low-density a-InGaZnO₄ (ρ = 5.53 g/cm³), O atom (bonded to 1 In and 2 Ga at 1.83 to 2.08 Å), melt-quench model no. 8, without defects by HSE06 on r2SCAN geometries (remark: such values missed their lab check; a learned potential made the glass) → ¹⁷O QCC (C_Q) 5.04 MHz